Crystal & Symmetry & System & Method & Remark & Formation energy [eV per atom] \\
\hline
CoSeS & Pmn2$_{1}$ & - & MACE-MPA-0 (machine-learned potential) & - & -0.3 \\
La2ZrTiGe2 & P-4m2 & - & rSCAN & doubtful: it includes the strain energy of another functional's geometry & -0.7 \\
PbSnRh & Cmce & 1/1 SL & SCAN & doubtful: it includes the strain energy of another functional's geometry & -0.2 \\
FeRh$_{3}$ & P6$_{3}$/mmc & - & TM & doubtful: it includes the strain energy of another functional's geometry & 0.0 \\
Zn$_{2}$CdSeTe$_{2}$ & C222 & - & HSE06 hybrid DFT & - & -0.5 \\
CrB-type YGe & Cmcm & - & HSE06 hybrid DFT & - & -1.0 \\
Fe2CoGe & F-43m & - & PET-OMat-S (machine-learned potential) & - & -0.2 \\
GaHf$_{2}$ & I4/mcm & - & DFT (PBEsol) & - & -0.4 \\
Ir$_{2}$TeSeF$_{2}$ & P3m1 & 1/1 SL & r2SCAN+D3(BJ) & - & -0.8 \\
AgRhZr$_{4}$ & Cmmm & - & DFT (PBEsol) & - & -0.3 \\
CoNbTaTi & F$\bar{4}$3m & - & r2SCAN+rVV10 & - & 0.0 \\
Ni$_{2}$Co$_{2}$Fe & P4/m & 1/1 SL & DFT (PBEsol) & - & 0.0 \\
AlScTe$_{2}$ & P$\bar{3}$m1 & 4/4 SL & DFT-LDA & - & -0.8 \\
Ti2TaNbBi2 & P4mm & 1 + 1 superlattice & r2SCAN meta-GGA & - & 0.0 \\
CrVMoTaC$_{2}$ & Pm & 1/1 SL & AM05 & doubtful: it includes the strain energy of another functional's geometry & -0.3 \\
SrCaGe2O6 & Pmma & 2 + 2 superlattice & DFT (PBEsol) & - & -2.3 \\